crystal & symmetry & system & method & result \\
\hline
Ag₃Cu₃Ba₄ & P2/m & 1/1 SL & PET-OMat-S (machine-learned potential) & polycrystalline shear modulus in the Voigt-Reuss-Hill approximation 11.65 GPa; E_VRH 30.24 GPa; Poisson's ratio ν_H in the Hill approximation 0.298; longitudinal acoustic velocity (polycrystalline average) 2.715 km s⁻¹; polycrystalline shear wave velocity 1.455 km s⁻¹; elastic Debye temperature θ_D 152.2 K \\
ordered PbSbO₂I₀.₅Cl₀.₅ & Amm2 & - & HSE06 & hole effective mass (harmonic mean over directions) 1.860 m_e \\
Po₂Bi₂S & - & two-dimensional crystal, parallel bilayer, Po-on-S stacking & MS0 & theoretical bandgap energy 0.34 eV \\
MoAs (molybdenum monoarsenide) & I4₁md & - & r2SCAN & volume per atom 16.2 Å³ per atom \\